At the r2SCAN meta-GGA level, Sr3Zn2Sb4 (C2/m, monoclinic) shows a magnetic moment per atom of 0.0 Bohr magnetons per atom.